bare W(110), bis(cyclopentadienyl)dimethylhafnium adsorbed on a full inhibitor layer of acetylacetone (enol) (bound by Hacac → C5H7O2* + ½ H2; 2.7 per nm²), less one molecule per cell,, 1.48 nm² cell
functional: transition-state theory on r²SCAN+rVV10
remark: not checked against measurements; with estimated vibrations
activation energy of non-dissociative desorption at 250 °C (Arrhenius): 2.04 eV
log10 of the pre-exponential for desorption of the adsorbed molecule without reaction, in s⁻¹, at 250 °C: 20.3
log10[k_des,mol (s⁻¹)] at 150 °C: -4.1
log10[k_des,mol (s⁻¹)] at 250 °C: 0.6
log10[k_des,mol (s⁻¹)] at 350 °C: 3.8

SiOCH, modeled as methylated amorphous SiO₂ with 2.8 Si-CH₃ and 1.4 OH per nm², TiBr4 adsorbed, slab cell with a surface area of 1.45 nm²
functional: transition-state theory on ωB97M-V//r²SCAN+rVV10
remark: not checked against measurements; one patch of a glass that a learned potential made; the slab may have a lower form
activation energy of non-dissociative desorption at 250 °C (Arrhenius): 0.52 eV
log10[k_des,mol (s⁻¹)] at 150 °C: 11.3
log10[k_des,mol (s⁻¹)] at 250 °C: 12.5

bare cubic TaN(100), distorted, bis(2,4-dimethylpentadienyl)ruthenium adsorbed, slab cell with a surface area of 1.54 nm²
functional: transition-state theory on r²SCAN+rVV10
remark: not checked against measurements; includes a rearrangement of the surface; its electronic state is in doubt; the adsorbed molecule has a nearly broken bond; the ideal slab's distortion is peculiar to this cell
activation energy of non-dissociative desorption at 250 °C (Arrhenius): 4.73 eV
log10 of the pre-exponential for desorption of the adsorbed molecule without reaction, in s⁻¹, at 250 °C: 20.1
log10[k_des,mol (s⁻¹)] at 150 °C: -36.2
log10[k_des,mol (s⁻¹)] at 250 °C: -25.4
log10[k_des,mol (s⁻¹)] at 350 °C: -18.1
log10[k_des,mol (s⁻¹)] at 450 °C: -12.9

bare Ru(0001), Hf(NO3)4 adsorbed on a full inhibitor layer of acetylacetone (enol) (bound by Hacac → C5H7O2* + ½ H2; 2.5 per nm²), 1.57 nm² cell
functional: transition-state theory on r²SCAN+rVV10
remark: not checked against measurements; it binds more strongly between the inhibitors; the adsorbed precursor is ionized, so this holds only at about one per cell; with estimated vibrations
activation energy of non-dissociative desorption at 250 °C (Arrhenius): 0.91 eV
log10 of the pre-exponential for desorption of the adsorbed molecule without reaction, in s⁻¹, at 250 °C: 17.7
log10[k_des,mol (s⁻¹)] at 150 °C: 6.8
log10[k_des,mol (s⁻¹)] at 250 °C: 8.9
log10[k_des,mol (s⁻¹)] at 350 °C: 10.3

amorphous HfO2 with 6.7 OH per nm², isopropanol adsorbed, 1.19 nm² cell
functional: transition-state theory on rev-vdW-DF2//r²SCAN+rVV10
remark: not checked against measurements; one patch of a glass that a learned potential made
activation energy of non-dissociative desorption at 250 °C (Arrhenius): 0.94 eV
log10[k_des,mol (s⁻¹)] at 150 °C: 6.0
log10[k_des,mol (s⁻¹)] at 250 °C: 8.2
log10[k_des,mol (s⁻¹)] at 350 °C: 9.7
log10[k_des,mol (s⁻¹)] at 450 °C: 10.7

bare Cu(111) surface, (cyclopentadienyl)tris(dimethylamido)hafnium adsorbed on a full inhibitor layer of acetic acid (bound by AcOH → C2H3O2* + ½ H2; 6.7 per nm²), less one molecule per cell,, slab cell with a surface area of 1.48 nm²
functional: transition-state theory on r²SCAN+rVV10
remark: not checked against measurements; with estimated vibrations
activation energy of non-dissociative desorption at 250 °C (Arrhenius): 0.64 eV
log10 of the pre-exponential for desorption of the adsorbed molecule without reaction, in s⁻¹, at 250 °C: 19.1
log10[k_des,mol (s⁻¹)] at 150 °C: 11.4
log10[k_des,mol (s⁻¹)] at 250 °C: 12.9

amorphous Si3N4 with 4.3 NH2 and 4.3 NH per nm², tricarbonyl(trimethylenemethane)ruthenium adsorbed on a full inhibitor layer of butanoic acid (bound by nPrCOOH + NH2* → C4H7O2* + NH3; 4.3 per nm²), less one molecule per cell,, 1.16 nm² cell
functional: transition-state theory on HSE06-D3(BJ)//r²SCAN+rVV10
remark: not checked against measurements; one patch of a glass that a learned potential made; the slab has a lower form; with estimated vibrations
activation energy of non-dissociative desorption at 250 °C (Arrhenius): 0.50 eV
log10[k_des,mol (s⁻¹)] at 150 °C: 11.6
log10[k_des,mol (s⁻¹)] at 250 °C: 12.8

OH-terminated amorphous Al₂O₃ (7.2 OH nm⁻²), B2H6 adsorbed, slab cell with a surface area of 1.11 nm²
functional: transition-state theory on HSE06-D3(BJ)//r²SCAN+rVV10
remark: not checked against measurements; includes a surface proton's move; one patch of a glass that a learned potential made; the slab has a lower form
activation energy of non-dissociative desorption at 250 °C (Arrhenius): 0.45 eV
log10[k_des,mol (s⁻¹)] at 150 °C: 9.7
log10[k_des,mol (s⁻¹)] at 250 °C: 10.8
log10[k_des,mol (s⁻¹)] at 350 °C: 11.5
log10[k_des,mol (s⁻¹)] at 450 °C: 11.9

OH-terminated amorphous Ta₂O₅ (4.7 OH nm⁻²), MoCl5 adsorbed on a full inhibitor layer of ethanol (bound by EtOH + OH* → C2H5O* + H2O; 4.7 per nm²), less one molecule per cell,, slab cell with a surface area of 1.27 nm²
functional: transition-state theory on rev-vdW-DF2//r²SCAN+rVV10
remark: not checked against measurements; it binds more strongly between the inhibitors; one patch of a glass that a learned potential made; rates may be too high at low temperature; the slab has a lower form; with estimated vibrations
activation energy of non-dissociative desorption at 400 °C (Arrhenius): 0.80 eV
log10[k_des,mol (s⁻¹)] at 250 °C: 9.2
log10[k_des,mol (s⁻¹)] at 400 °C: 11.0
log10[k_des,mol (s⁻¹)] at 550 °C: 12.0

amorphous WO3 with 4.1 OH per nm² (a model of tungsten's native oxide), HfCl4 adsorbed on a full inhibitor layer of bis(dimethylamino)dimethylsilane (bound by SiMe2(NMe2)2 + 2 H* → SiC4H13N* + C2H7N; 2.0 per nm²), less one molecule per cell,, 1.46 nm² cell
functional: transition-state theory on rev-vdW-DF2//r²SCAN+rVV10
remark: not checked against measurements; one patch of a glass that a learned potential made; with estimated vibrations
activation energy of non-dissociative desorption at 250 °C (Arrhenius): 1.74 eV
log10[k_des,mol (s⁻¹)] at 150 °C: -2.9
log10[k_des,mol (s⁻¹)] at 250 °C: 1.0
log10[k_des,mol (s⁻¹)] at 350 °C: 3.7

m-ZrO₂(1̄11) hydroxylated with 4.5 bridging OH nm⁻², pyridine adsorbed, slab cell with a surface area of 1.33 nm²
functional: transition-state theory on ωB97M-V//r²SCAN+rVV10
remark: not checked against measurements; includes a rearrangement of the surface
activation energy of non-dissociative desorption at 250 °C (Arrhenius): 1.12 eV
log10[k_des,mol (s⁻¹)] at 150 °C: 3.6
log10[k_des,mol (s⁻¹)] at 250 °C: 6.2
log10[k_des,mol (s⁻¹)] at 350 °C: 7.9
log10[k_des,mol (s⁻¹)] at 450 °C: 9.1

bare TiN(100), bis(tert-butylimido)bis(dimethylamido)molybdenum adsorbed, 1.78 nm² cell
functional: transition-state theory on optB88-vdW//r²SCAN+rVV10
remark: not checked against measurements
activation energy of non-dissociative desorption at 250 °C (Arrhenius): 3.86 eV
log10[k_des,mol (s⁻¹)] at 150 °C: -21.3
log10[k_des,mol (s⁻¹)] at 250 °C: -12.5
log10[k_des,mol (s⁻¹)] at 350 °C: -6.5
log10[k_des,mol (s⁻¹)] at 450 °C: -2.2

AlN(0001) with three NH₂ and one NH₃ per four surface Al atoms, bis(cyclopentadienyl)ruthenium adsorbed, slab cell with a surface area of 1.00 nm²
functional: transition-state theory on HSE06-D3(BJ)//r²SCAN+rVV10
remark: not checked against measurements; the polar slab has an unscreened field
activation energy of non-dissociative desorption at 250 °C (Arrhenius): 0.48 eV
log10[k_des,mol (s⁻¹)] at 150 °C: 10.5
log10[k_des,mol (s⁻¹)] at 250 °C: 11.6
log10[k_des,mol (s⁻¹)] at 350 °C: 12.3
log10[k_des,mol (s⁻¹)] at 450 °C: 12.8

wurtzite CoO(0001) with 5.7 bridging OH per nm² (a model of cobalt's native oxide), acetylacetone (enol) adsorbed, 1.40 nm² cell
functional: transition-state theory on HSE06-D3(BJ)//r²SCAN+rVV10
remark: not checked against measurements
activation energy of non-dissociative desorption at 250 °C (Arrhenius): 0.60 eV
log10[k_des,mol (s⁻¹)] at 150 °C: 10.4
log10[k_des,mol (s⁻¹)] at 250 °C: 11.8
log10[k_des,mol (s⁻¹)] at 350 °C: 12.7

OH-terminated amorphous TiO₂ (4.1 OH nm⁻²), Mo(CO)6 adsorbed, slab cell with a surface area of 1.46 nm²
functional: transition-state theory on ωB97M-V//r²SCAN+rVV10
remark: not checked against measurements; one patch of a glass that a learned potential made
activation energy of non-dissociative desorption at 250 °C (Arrhenius): 0.63 eV
log10[k_des,mol (s⁻¹)] at 150 °C: 9.3
log10[k_des,mol (s⁻¹)] at 250 °C: 10.8
log10[k_des,mol (s⁻¹)] at 350 °C: 11.7
log10[k_des,mol (s⁻¹)] at 450 °C: 12.4

bare Ir(111) surface, RuO4 adsorbed, slab cell with a surface area of 1.02 nm²
functional: transition-state theory on r²SCAN+rVV10
remark: a lower, reacted state exists
activation energy of non-dissociative desorption at 250 °C (Arrhenius): 3.32 eV
log10 of the pre-exponential for desorption of the adsorbed molecule without reaction, in s⁻¹, at 250 °C: 17.5
log10[k_des,mol (s⁻¹)] at 150 °C: -22.1
log10[k_des,mol (s⁻¹)] at 250 °C: -14.5
log10[k_des,mol (s⁻¹)] at 350 °C: -9.4
log10[k_des,mol (s⁻¹)] at 450 °C: -5.7